DFT results

| Crystal | Symmetry | Functional | Density of states within about 0.4 eV of the Fermi level [states/eV per atom] |
|---|---|---|---|
| Al4Ti2Hf | I4/mmm | LDA | 0.755 |